Within HSE06, Br_{O} in rutile SnO2 (#136) (substitution level 1/16) is found to have a substitutional energy of 5.48 eV.
As_{Sn} in trigonal Pd6Sn2P (palladium tin phosphide) (#157) (substitution level 1/12) was studied in SevenNet-l3i5 (machine-learned potential), where its substitutional energy equals 0.47 eV.
Within r2SCAN, As substituting for Se (next to 2 Cd and 2 Zn) in Cd3Zn5S5Se3 (Cm) (1 in 6) is found to have a substitutional energy of 2.04 eV.
Au_{Hg} in tetragonal Mg2CdHgSe4 (magnesium cadmium mercury selenide) (#121) (substitution level 1/4) was studied in PBEsol, where its substitutional energy equals 1.42 eV.
Within r2SCAN, As_{Bi} in tetragonal scheelite BiVO4 (substitution level 1/4) is found to have a substitutional energy of 1.41 eV.
Within r2SCAN, Zn_{Ga} (site 1 of 3) in monoclinic Ca3Ga5 intermetallic (#11) (substitution level 1/20) is found to have a substitutional energy of 0.57 eV.
Within r2SCAN, W_{Mo} in cubic Mo6GaSi (molybdenum gallium silicide) (#200) (substitution level 1/24) is found to have a substitutional energy of 0.33 eV.
Within PBEsol, Br_{S} (site 3 of 3) in rhombohedral Cd5ZnS5Se (#146) (substitution level 1/10) is found to have a substitutional energy of 0.84 eV.
Within r2SCAN, Sn_{As} in monoclinic CsZnAs (cesium zinc arsenide) (#12) (substitution level 1/12) is found to have a substitutional energy of 1.69 eV.
Within r2SCAN, O substituting for F (6-fold site) in K2ZnF4 (I4/mmm) (1 in 20) is found to have a substitutional energy of 3.81 eV.
Within r2SCAN, Pb substituting for Fe (site 2 of 2) in Fe3O4 (Amm2) (1 in 18) is found to have a substitutional energy of 2.84 eV.
Hf_{La} in hexagonal LaPtAs (lanthanum platinum arsenide) (#187) (substitution level 1/12) was studied in MS-PBEl (remark: doubtful: it includes the strain energy of another functional's geometry), where its substitutional energy equals 1.83 eV.